Computed values

- (101)-oriented alpha-cristobalite SiO₂ with 4.9 Q3 Si-OH surface sites per nm², band of the Si-O stretch of O bonded to Si and Zn (mixed with the Zn-O stretch of O bonded to Si and Zn; one mode per cell) at the reacting site before the step Zn-O-H* + Hf(NMe2)4 → Zn-O-Hf(NMe2)3* + HNMe2 (earlier: ZnMe2 binds at O-H and loses Me as CH4, then H2O replaces the grafted group's Me with OH, releasing CH4), cell covering 1.6 square nanometres: DFT (PBEsol) (remark: such values missed their lab check in r2SCAN+rVV10) harmonic wavenumber 1055 cm-1
- Ru(0001), with a quarter layer of O in hcp hollows (2×2), band of the C-H stretch of CH3 bonded to three Ru (the higher in wavenumber of 2 such; one mode per cell) at the reacting site after the step AlMe3 → AlMe2* + Me*, cell covering 1.0 square nanometres: DFT (PBEsol) (remark: such values missed their lab check in r2SCAN+rVV10; the product may have lower forms) harmonic wavenumber 2899 cm-1